HfVTe4, atomically thin sheet
functional: HSEsol
maximum local spin moment: 1.833 μB

WMoO4 in P-6m2, (0001)-plane biaxial strain: -2%
functional: MS2
m_h* (harmonic average over directions): 0.545 m₀